First-principles data

When MnZrO3 (space group R3c) is calculated with r²SCAN (remark: not the ground state), the magnetic moment is 1.00 μ_B/atom.
When Ru2Co2Ni (space group R3m) is calculated with LDA (VWN), the magnetic moment is 0.67 μ_B/atom.